CaCo2B2 [I4/mmm]
functional: r²SCAN
imaginary part of the interband dielectric function at 3 eV: 8.4
imaginary part of the interband dielectric function at 5 eV: 5.9

La2Ni4GaGe3 [P-4m2]
functional: r²SCAN
imaginary part of the interband dielectric function at 0.5 eV: 78
imaginary part of the interband dielectric function at 0.75 eV: 38
imaginary part of the interband dielectric function at 1 eV: 25
imaginary part of the interband dielectric function at 1.25 eV: 18
imaginary part of the interband dielectric function at 1.5 eV: 16
imaginary part of the interband dielectric function at 2 eV: 13

Y3Mg3Zn2Ga [P-62m]
functional: r²SCAN
imaginary part of the interband dielectric function at 0.5 eV: 60
imaginary part of the interband dielectric function at 0.75 eV: 32
imaginary part of the interband dielectric function at 1 eV: 31
imaginary part of the interband dielectric function at 1.25 eV: 34
imaginary part of the interband dielectric function at 1.5 eV: 28
imaginary part of the interband dielectric function at 2 eV: 22

W2B [I4/mcm]
functional: r²SCAN
imaginary part of the interband dielectric function at 3 eV: 18
imaginary part of the interband dielectric function at 5 eV: 14

CuAg6Zn5 [Immm]
functional: r²SCAN
imaginary part of the interband dielectric function at 0.5 eV: 41
imaginary part of the interband dielectric function at 0.75 eV: 10
imaginary part of the interband dielectric function at 1 eV: 4.2
imaginary part of the interband dielectric function at 1.25 eV: 2.2
imaginary part of the interband dielectric function at 1.5 eV: 1.6
imaginary part of the interband dielectric function at 2 eV: 3.8

AuGeTe2 [Pmm2]
functional: r²SCAN+rVV10
imaginary part of the interband dielectric function at 3 eV: 12
imaginary part of the interband dielectric function at 5 eV: 3.4

BaMgZn3 [P4_2/mmc]
functional: r²SCAN
imaginary part of the interband dielectric function at 3 eV: 8.1
imaginary part of the interband dielectric function at 5 eV: 3.6

Sr3RhZn [Pmmn]
functional: r²SCAN
imaginary part of the interband dielectric function at 3 eV: 6.5
imaginary part of the interband dielectric function at 5 eV: 2.2

InAs3 [R-3m]
functional: r²SCAN
imaginary part of the interband dielectric function at 0.5 eV: 4.9
imaginary part of the interband dielectric function at 0.75 eV: 8.0
imaginary part of the interband dielectric function at 1 eV: 5.2
imaginary part of the interband dielectric function at 1.25 eV: 5.6
imaginary part of the interband dielectric function at 1.5 eV: 14
imaginary part of the interband dielectric function at 2 eV: 25

Na2CoTe2F [P-3m1]
functional: r²SCAN
imaginary part of the interband dielectric function at 0.5 eV: 0.02
imaginary part of the interband dielectric function at 0.75 eV: 0.15
imaginary part of the interband dielectric function at 1 eV: 5.9
imaginary part of the interband dielectric function at 1.25 eV: 13
imaginary part of the interband dielectric function at 1.5 eV: 12
imaginary part of the interband dielectric function at 2 eV: 11

Sc4PbC2Bi [P-6m2]
functional: r²SCAN
imaginary part of the interband dielectric function at 0.5 eV: 8.4
imaginary part of the interband dielectric function at 0.75 eV: 31
imaginary part of the interband dielectric function at 1 eV: 33
imaginary part of the interband dielectric function at 1.25 eV: 18
imaginary part of the interband dielectric function at 1.5 eV: 12
imaginary part of the interband dielectric function at 2 eV: 17

LaMn2Si2 [I4/mmm]
functional: r²SCAN
imaginary part of the interband dielectric function at 3 eV: 14
imaginary part of the interband dielectric function at 5 eV: 10

Cu2SbSe4 [P-42m]
functional: r²SCAN
imaginary part of the interband dielectric function at 0.5 eV: 20
imaginary part of the interband dielectric function at 0.75 eV: 8.7
imaginary part of the interband dielectric function at 1 eV: 7.6
imaginary part of the interband dielectric function at 1.25 eV: 5.3
imaginary part of the interband dielectric function at 1.5 eV: 4.9
imaginary part of the interband dielectric function at 2 eV: 5.5

Ag5Zn3 [Cmmm]
functional: r²SCAN
imaginary part of the interband dielectric function at 0.5 eV: 67
imaginary part of the interband dielectric function at 0.75 eV: 34
imaginary part of the interband dielectric function at 1 eV: 13
imaginary part of the interband dielectric function at 1.25 eV: 5.4
imaginary part of the interband dielectric function at 1.5 eV: 3.3
imaginary part of the interband dielectric function at 2 eV: 5.0

Mg2Ga13 [R-3m]
functional: r²SCAN
imaginary part of the interband dielectric function at 3 eV: 18
imaginary part of the interband dielectric function at 5 eV: 3.2

La2Ir2Al [C2/c]
functional: r²SCAN
imaginary part of the interband dielectric function at 3 eV: 17
imaginary part of the interband dielectric function at 5 eV: 8.1

SrPd3In3 [P63/m]
functional: r²SCAN
imaginary part of the interband dielectric function at 0.5 eV: 91
imaginary part of the interband dielectric function at 0.75 eV: 56
imaginary part of the interband dielectric function at 1 eV: 52
imaginary part of the interband dielectric function at 1.25 eV: 41
imaginary part of the interband dielectric function at 1.5 eV: 23
imaginary part of the interband dielectric function at 2 eV: 15

LaMg7 [P-6m2]
functional: r²SCAN
imaginary part of the interband dielectric function at 3 eV: 6.5
imaginary part of the interband dielectric function at 5 eV: 2.3

Ca2Ni7GaP3 [I-4m2]
functional: r²SCAN
imaginary part of the interband dielectric function at 3 eV: 7.3
imaginary part of the interband dielectric function at 5 eV: 5.7

Ca2HfPt4Ga3 [P-4m2]
functional: r²SCAN
imaginary part of the interband dielectric function at 3 eV: 8.9
imaginary part of the interband dielectric function at 5 eV: 7.0

SrCu2 [P6/mmm]
functional: r²SCAN
imaginary part of the interband dielectric function at 0.5 eV: 34
imaginary part of the interband dielectric function at 0.75 eV: 28
imaginary part of the interband dielectric function at 1 eV: 10
imaginary part of the interband dielectric function at 1.25 eV: 15
imaginary part of the interband dielectric function at 1.5 eV: 15
imaginary part of the interband dielectric function at 2 eV: 9.9

Zr3CoGa5 [P-62m]
functional: r²SCAN
imaginary part of the interband dielectric function at 3 eV: 18
imaginary part of the interband dielectric function at 5 eV: 13

La2Pd6P3 [P-62m]
functional: r²SCAN
imaginary part of the interband dielectric function at 0.5 eV: 58
imaginary part of the interband dielectric function at 0.75 eV: 33
imaginary part of the interband dielectric function at 1 eV: 27
imaginary part of the interband dielectric function at 1.25 eV: 29
imaginary part of the interband dielectric function at 1.5 eV: 21
imaginary part of the interband dielectric function at 2 eV: 19

Cu2Sb3 [R-3c]
functional: r²SCAN
imaginary part of the interband dielectric function at 3 eV: 8.3
imaginary part of the interband dielectric function at 5 eV: 5.4